Computed values

When the reaction CH3CCH3* → CH3CCH2* + H* on Al-terminated Al3Ti(110) is calculated with r²SCAN+rVV10//rev-vdW-DF2 (remark: the same calculation in rev-vdW-DF2 missed its lab check), the activation barrier relative to the adsorbed reactant is 1.22 eV.

When the reaction [C2H5S]* + HfCp(NMe2)3 → NMe2* + [C2H5S]Hf(C5H5)(NMe2)2 (HfCp(NMe2)3 = (cyclopentadienyl)tris(dimethylamido)hafnium) at a full inhibitor layer of diethyl sulfide (bound by Et2S → C2H5S* + C2H5*; 2.5 per nm²) on Ru (0001), bare (surface cell area 1.57 nm²) is calculated with r²SCAN+rVV10, the Hf–S distance between the reacting atoms in the transition state is 2.85 Å, the Hf–N distance between the reacting atoms in the transition state is 3.30 Å, the N–Ru distance between the reacting atoms in the transition state is 2.04 Å and the S–Ru distance between the reacting atoms in the transition state is 3.42 Å.

We ran RPBE//rev-vdW-DF2 on cyclo[C(CHC)CHCHCHCH](ads) → cyclo[C(CHC)CCHCHCH](ads) + H(ads) over Al-terminated RuAl (100) (remark: the program warned about an electronic state) and found that its activation barrier relative to the adsorbed reactant is 1.41 eV.

When the HF + SiH(OH)2(GeH3) reaction yielding SiHF(OH)2 + GeH4 in water (1 M undissociated species in pure water, implicit solvent only) is calculated with LC-ωPBE-D3(BJ)/SMD//B3LYP-D4 (remark: checked against only a few measurements; the continuum hydrates HF too weakly), the ΔG_rxn at 25 °C is -139.3 kJ mol⁻¹.